Computed values

formula	symmetry	system	method	remark	result
reaction Sc(Me-amd)Cp2* → ScCp2* + Me-amd* on Al/Sc-terminated Al3Sc(111) precovered with 6.9 CH3 per nm²	-	2.03 nm² cell, Me-amd: N,N'-dimethylacetamidinate	harmonic transition-state theory on r²SCAN+rVV10//rev-vdW-DF2	the same calculation in rev-vdW-DF2 missed its lab check on clean surfaces' barriers; the layer rearranges into a higher form than its reference, and a lower one may exist; DFT didn't follow the whole path; may be too fast, as any rise to the separated fragments isn't counted	log10 of the forward rate constant in s⁻¹ (200 °C) -18.8; log10 of the forward rate constant in s⁻¹ (300 °C) -13.7; log10 of the forward rate constant in s⁻¹ (400 °C) -10.2; log10 of the reaction probability per collision from the gas (300 °C, if the layer doesn't block it) -26.9
amorphous ternary oxide containing gallium and zinc in a mole ratio of 5 to 1	-	O atom (bonded to 3 Ga; 3.20 Å from the defect) at interstitial H (charge +1; as a hydroxyl; nearest metals Ga at 2.5 Å, Ga at 2.6 Å, Ga at 2.6 Å, Ga at 2.7 Å and Ga at 3.3 Å)	HSE06 on r²SCAN geometries	such values missed their lab check; a learned potential made the glass; includes a lasting rearrangement of the glass	quadrupole coupling C_Q of ¹⁷O 6.44 MHz
rutile tin(IV) oxide	-	substitutional Ga on the Sn site neighboring substitutional Al on the Sn site, charge -1, spin 1/2, about Cs symmetry, nucleus: Sn with 6 O at 2.04 to 2.19 Å, 2.19 Å from the atom with the most spin	DFT-HSE06	the isotropic part lacks core polarization	principal ¹¹⁹Sn hyperfine value (smallest in size) 135 MHz; principal ¹¹⁹Sn hyperfine value (middle in size) 139 MHz; principal ¹¹⁹Sn hyperfine value (largest in size) 161 MHz
rutile germanium oxide	-	substitutional As on the Ge site, charge 0, spin 1/2, about D2h symmetry, nucleus: O with 2 Ge at 1.87 to 1.91 Å and 1 As at 1.93 Å, 1.93 Å from the atom with the most spin, mean of 4 alike	PBEsol on HSE06 geometries	this charge is never the stable one	isotropic ¹⁷O hyperfine coupling a -91.8 MHz; axial ¹⁷O hyperfine coupling b (A∥ = a + 2b) -12.0 MHz; quadrupole coupling eQVzz/h of ¹⁷O 8.15 MHz; net spin on the atom (in its Voronoi cell) 0.080 electrons
CH3CH2CH2* → CH3CH2CH* + H* on Al/Cu-terminated η2-CuAl(001) (axes b < c < a)	-	-	optB88-vdW//rev-vdW-DF2	not checked against measurements	reaction energy (each species adsorbed separately) 0.42 eV
clean (111) surface of copper	-	surface Cu atom (bonded to 9 Cu, and to Si of the adsorbate; level with the adsorbate-free surface's top heavy atom; one of 2 alike) beside the adsorbed product of the step SiH3(NiPr2) → SiH3* + NiPr2*, 1.14 nm⁻² coverage	r²SCAN ΔSCF on r²SCAN+rVV10 geometries	its lab check passed, but had no case like this; the product may have lower forms	core-level Cu 2p3/2 binding energy (from the Fermi level, calibrated to one measured line) 932.86 eV; core-level Cu 2p3/2 binding-energy shift (relative to the substrate's own line) 0.06 eV; initial-state part of the Cu 2p3/2 shift (relative to the substrate's own line) 0.06 eV; final-state (screening) part of the Cu 2p3/2 shift (relative to the substrate's own line) 0.00 eV
beta-Si3N4	P63/m	vacancy of Si next to interstitial H, net spin 1 μB at charge 0 and 0 μB at charge -1	DFT-r2SCAN	from an extrapolated curve; such values missed their lab check	relaxation energy (charge 0, from the geometry of charge -1) 0.56 eV; Huang Rhys factor (charge 0, from the geometry of charge -1) 7.4
bare wurtzite ZnO(10-10)	-	ordered monolayer of the sulfonic acid C10H5F17O3S (R-SO3H → RSO3* + H*, R = 1H,1H,2H,2H-perfluorodecyl, H* on a surface anion), areal density 1.99 nm⁻², 1-molecule supercell	rev-vdW-DF2	this kind of calculation missed its lab check	monolayer thickness (from the uncoated surface's top atom to the molecules', not counting H) 9.9 Å
the aqueous cleavage of the Si-Si bond of Si(OH)3-Si(OH)3 (a cluster model of silicon) by OH⁻	-	3 further explicit waters, etchant at 1 mol/L, associative path	PBE0-D3(BJ)/SMD//B3LYP-D4	this method missed its lab check	Gibbs energy of the product complex relative to the separated reactants (25 °C) -148.1 kJ/mol
gaseous Ir(CH3O)2F4	-	-	PW6B95-D3(BJ)//ωB97X-D3(BJ)	the doublet is spin-contaminated, so the true gap may be twice this; strong spin-orbit coupling is left out	energy of the doublet relative to the quartet 23.6 kJ/mol
3C-gallium monophosphide	-	substitutional Ir on the Ga site, total magnetization (μB): 1 for q = +1, 0 for q = 0	DD-r²SCAN	the spin is unsure; a lower electronic state was found; such values missed their lab check	emission width at 0 K (electron capture at charge +1) 0.11 eV; emission width at 0 K (hole capture at charge 0) 0.15 eV
La,Mo-codoped polar orthorhombic Hf0.5Zr0.5O2 (Pca2₁) with 12.5% La and 6.25% Mo on the cation sites	-	0 GPa, one Hf13Zr13La4Mo2O64 quasirandom supercell, spatially uniform +P to −P switching, cross-plane oxygen motion through Pbcm	DFT-r2SCAN	the same calculation in r2SCAN+rVV10 missed its lab check; real films switch at far lower fields	intrinsic coercive field from the path's steepest slope (forward) 16.2 MV/cm; intrinsic coercive field from the path's steepest slope (backward) 22.3 MV/cm
monoclinic zirconium oxide	P21/c, monoclinic	missing O atom neighboring substitutional Mg on the Zr site, q = -1, S = 1/2, 3-fold coordinated O site with a mean Zr–O distance of 2.09 Å, approximate C1 symmetry	DD-PBE0 on HSE06 geometries	-	net spin on all the Mg atoms 0.05 electrons; net spin on all the O atoms 0.29 electrons; net spin on all the Zr atoms 0.65 electrons
second transition state of Sc-N bond breaking during aqueous etching of ScN with HF (modeled by the Sc(OH)F(H2O)-NHSc(OH)2(H2O) cluster)	-	3 further explicit waters, etchant at 1 mol/L, a path on which the metal first binds the new group; at this point: Sc-N breaks and H transfer	ωB97M-V/SMD//B3LYP-D4	-	Sc-N Wiberg bond order (bond to the leaving group) 0.13; intrinsic atomic orbital charge on the central Sc 1.44 e; intrinsic atomic orbital charge on the leaving N -1.01 e
β-Ga2O3	C2/m	Hf on Ga's site next to interstitial H, charge 0, on the Ga site with 6 O at 1.94 to 2.07 Å	DFT-r2SCAN	-	Bader charge of O (mean over 2 atoms 1.8 Å from the defect's centre) -1.29 e; Bader charge of Ga (mean over 2 atoms 2.3 Å from the defect's centre) 1.89 e; Bader charge of O (one atom 2.4 Å from the defect's centre) -1.33 e; Bader charge of O (one atom 2.5 Å from the defect's centre) -1.31 e; Bader charge of O (one atom 2.6 Å from the defect's centre) -1.29 e; Bader charge of O (one atom 2.8 Å from the defect's centre) -1.30 e
SOCl2/monoclinic HfO2(-111) adsorption system, bare surface	-	coverage 0.76 per nm², reacted: split into SOCl (on Hf and O) and Cl (on Hf), 1 S-Cl bond opened	r²SCAN+rVV10	not checked against measurements; other products may be lower	reactive adsorption energy from the gas (negative if exothermic) -3.23 eV
the reaction MoO2Br* → MoOBr* + O* on Mo/Si-terminated tetragonal MoSi2(110)	-	-	RPBE//rev-vdW-DF2	only an estimate, as no saddle converged	activation barrier from the adsorbed reactant 0.43 eV
amorphous ternary oxide containing indium and zinc in a mole ratio of 1 to 3	-	O atom (neighbours Zn at 1.95 Å (which has 4 O), Zn at 2.14 Å (5 O), In at 2.24 Å (5 O), In at 2.27 Å (6 O)), pristine, quenched model 6, 1 eV broadening, energies calibrated against the measured ZnO peak	r²SCAN with half a core hole	such values missed their lab check; a learned potential made the glass	onset of the O K-edge absorption (where the cross-section reaches 0.25 Mb) 531.33 eV; centroid of the O K-edge absorption (over 528 to 548 eV) 538.03 eV; peak energy of the O K-edge absorption (1st of 3 peaks) 534.7 eV; peak energy of the O K-edge absorption (2nd of 3 peaks) 536.8 eV; peak energy of the O K-edge absorption (3rd of 3 peaks) 541.0 eV
Si (elemental silicon)	Fd-3m, cubic	ordered substitutional alloy with Te occupying 1/16 of the Si sites, Si15Te (R3m), uncharged cell	DFT-r2SCAN	a metastable form, as the cell has a lower one with no load	mean lattice constant a (of the host's cell) 5.497 Å; mean cell angle α (of the host's cell) 89.32 degrees; mean cell angle β (of the host's cell) 89.32 degrees; mean cell angle γ (of the host's cell) 89.32 degrees
cubic diamond (carbon)	-	interstitial H atom neighboring Si at a substitutional site, overall spin moment 1 μB when the defect charge is 0, 0 μB when it is -1, metastable arrangement when it is 0	DFT-HSE06	the pair isn't bound at some charges	mass-weighted displacement ΔQ between the charge states (0/-1) 0.70 amu^½ Å; largest displacement of an atom between the charge states (0/-1) 0.11 Å
the gas-phase ligand exchange TaH3Cp2 + Al(CH3)3 → TaH2(CH3)Cp2 + AlH(CH3)2	-	-	ωB97M-V//ωB97X-D3(BJ)	not checked against measurements	activation enthalpy at 298 K (from separated reactants, singlet path) 112.2 kJ/mol
GaAs(100)-(2×2), ending in As-S pairs	-	recoil ejection of As from the surface, kick along the outward normal to the As atom, which has 2 As-Ga and 1 As-S bonds to the surface and is outermost, 1.28 nm² cell at 0 K, one trajectory after a recoil of 6.679 eV	r²SCAN molecular dynamics	-	magnetic moment within the As's atomic spheres (at 286.47 fs) 1.27 μB
additional silver atom in the amorphous La2Si2O7 matrix	-	q = -1, midgap Fermi level, mean over the most stable site in each supercell	r²SCAN+rVV10 on r²SCAN geometries	not checked against measurements; a learned potential made the glass	solution energy (against bulk Ag) 2.97 eV; solution energy (against a free Ag atom) -0.20 eV
α-cristobalite SiO2(101) with 4.9 NH2 per nm²	-	reaction N-H* + WF6 → N-WF5* + HF (first ligand exchange), 1.63 nm² cell	transition-state theory on HSE06-D3(BJ)//r²SCAN+rVV10	r2SCAN+rVV10 missed its lab check on barriers; the products lie above the transition state; the surface is metastable, as it has a lower form	log10 of the rate constant of crossing the barrier in s⁻¹ (from the adsorbed state, 300 °C) 6.7; log10 of the rate constant of crossing the barrier in s⁻¹ (from the adsorbed state, 400 °C) 7.6
gaseous WCl5(NiPr2)	-	name: pentachloro(diisopropylamido)tungsten	binary-encounter-Bethe (BEB) theory on G0W0 levels//ωB97X-D3(BJ)	not checked against measurements	total electron-impact ionization cross section at 10 eV 0.0264 Å²; total electron-impact ionization cross section at 12 eV 1.31 Å²; total electron-impact ionization cross section at 15 eV 6.10 Å²; total electron-impact ionization cross section at 20 eV 16.1 Å²; total electron-impact ionization cross section at 30 eV 29.8 Å²; total electron-impact ionization cross section at 50 eV 40.4 Å²
bond scission in WOCl4* giving WOCl3* + Cl* on Si-terminated tetragonal WSi2(112) after adsorption of an additional 14.5 Si atoms nm⁻²	-	1.24 nm² surface supercell	harmonic transition-state theory on r²SCAN+rVV10//rev-vdW-DF2	the same calculation in rev-vdW-DF2 missed its lab check on clean surfaces' barriers; the surface itself rearranges; the layer rearranges into a lower form than its reference; the search may have missed a lower arrangement of the layer; the barrier may be too low, as DFT didn't follow the whole path	log10 of the forward rate constant in s⁻¹ (200 °C) 10.8; log10 of the forward rate constant in s⁻¹ (300 °C) 11.1; log10 of the forward rate constant in s⁻¹ (400 °C) 11.3; log10 of the backward rate constant in s⁻¹ (300 °C, per site at unit coverages) -0.8; log10 of the reaction probability per collision from the gas (300 °C) 0.0
amorphous phase of In-Ga-Zn-O with 1:2:1 cation stoichiometry	-	O atom (bonded to 2 In, 1 Ga and 1 Zn; 3.92 Å from the defect) at an O vacancy holding two H (charge +2; as one H on metal and a hydroxyl; the missing O was bonded to 2 Ga and 1 Zn; nearest metals Ga at 1.7 Å, Zn at 2.1 Å, Ga at 2.9 Å, Ga at 3.1 Å and Zn at 3.3 Å)	DFT-r2SCAN	such values missed their lab check; a learned potential made the glass; includes a lasting rearrangement of the glass	quadrupole coupling C_Q of ¹⁷O -1.98 MHz; field-gradient asymmetry η 0.69
MoO2Cl2 adsorbed on a bare ZrN(100) slab	-	0.73 intact molecules per nm²	r²SCAN+rVV10	-	net Bader charge on the adsorbate -2.00 e; work function change on adsorption 1.32 eV
clean (110) surface of tantalum	-	C atom (in C14H17Ru; bonded to H, 2 C and Ru, and to Ta of the surface) of reacted Ru(EtCp)2 (split into C14H17Ru (on Ta) and H (on Ta)), 0.81 nm⁻² coverage	PBEsol ΔSCF on r²SCAN+rVV10 geometries	its lab check passed, but had no case like this; other products may be lower	core-level C 1s binding energy (from the Fermi level, calibrated to one measured line) 284.81 eV
tetragonal PbTiO3	P4mm	Sc on Ti's site	DFT-r2SCAN	this charge state isn't settled	distance from the Sc atom to its nearest neighbour, O (charge +1) 2.02 Å; displacement of the Sc atom from the lattice site (charge +1) 0.13 Å
gaseous Ni(dmae)2	-	name: bis(2-dimethylaminoethoxo)nickel	ωB97X-D3(BJ)	-	Ni-O distance (center to ligand) 1.843 Å; Ni-N distance (center to ligand) 1.949 Å; N-Ni-N angle 178 degrees; smallest N-Ni-O angle 89 degrees; largest N-Ni-O angle 91 degrees; O-Ni-O angle 179 degrees
a-TiO2	-	reaction Ti-O + CH3OH → Ti-OCH3 + H-O of one molecule with one Ti-O bond, encounter complex at a reactive Ti–O bond of 1.93 Å, one chosen for a low product, attacked Ti bound to 5 O, leaving O bound to 2 Ti, angle 155° to the bond	r²SCAN+rVV10	a learned potential made the glass; other bonds change too	Bader charge of the attacked Ti 2.34 e; Bader charge of the leaving O -1.10 e; Bader charge of the molecule's O -1.20 e; Bader charge of the transferred H 0.65 e